Ge(100)-(2×1):Cl with one Cl per dimer atom, etch step (*Ge)2(*GeCl)GeCl + NH3(g) → (*Ge)2(*GeCl)Ge(NH2) + HCl(g) (NH3 replacing Cl), 1.28 nm² cell by rev-vdW-DF2//r²SCAN+rVV10 (remark: not checked against measurements) → initial-state adsorption energy E_ad (negative for binding) -0.46 eV, reaction energy ΔE_r (free reactants → free products) 0.58 eV, ΔE_rxn from isolated reactants to adsorbed products (before desorption) 0.36 eV, energy required to desorb the volatile reaction product 0.22 eV
OH-terminated amorphous SiO2 (4.1 OH nm⁻²), etch step (*O)3Si(OH) + HCOOH(g) → (*O)2Si(OCHO)(OH) + *OH (HCOOH breaking the Si-O back bond), at the Si that starts bonded to O at 1.59, O at 1.62, O at 1.64 and O at 1.65 Å, whose 1.62 Å bond breaks, 1.45 nm² cell by rev-vdW-DF2//r²SCAN+rVV10 (remark: not checked against measurements; one patch of a glass that a learned potential made; one site of one small amorphous model; the surface is metastable, as it has a lower form) → initial-state adsorption energy E_ad (negative for binding) -0.87 eV, E_rxn (product minus isolated reactants) 0.44 eV, net energy change from non-interacting reactants to product at the preferred site among those tested -0.94 eV